At the LAK on r2SCAN geometries level, an O atom (bonded to 2 Ga and 2 Zn; 3.98 Å from the defect) at an O vacancy holding one H (charge -1; as H on metal; the missing O was bonded to 1 In, 1 Ga and 1 Zn; nearest metals Ga at 1.8 Å, Zn at 2.1 Å, In at 2.6 Å, Zn at 3.0 Å and Ga at 3.2 Å) in a-In–Ga–Zn–O with cation ratio In:Ga:Zn = 1:2:1 (remark: such values missed their lab check; a learned potential made the glass; it may ionize in a larger cell; metals trap two of the electrons, and in HSE06 such forms are almost never as stable as charge +1) shows a quadrupole coupling C_Q of ¹⁷O of -1.70 MHz. At the LAK on r2SCAN geometries level, an O atom (bonded to 2 Ga and 1 Zn; 3.09 Å from the defect) at interstitial H (charge -1; as H on metal; nearest metals Ga at 1.6 Å, Ga at 2.7 Å, Ga at 3.2 Å, Ga at 3.2 Å and Zn at 3.4 Å) in amorphous Ga-Zn-O with Ga:Zn = 5:1 (remark: such values missed their lab check; a learned potential made the glass; usually not the lowest form at this charge; includes a lasting rearrangement of the glass) shows a quadrupole coupling C_Q of ¹⁷O of 5.73 MHz.